Simulation summary

| Formula | Symmetry | Method | Computed smallest direct gap [eV] | Harmonic mean of the directional hole effective masses [m_e] |
|---|---|---|---|---|
| strontium peroxide | Pa3̄ | HSE06 | 5.217 | 1.624 |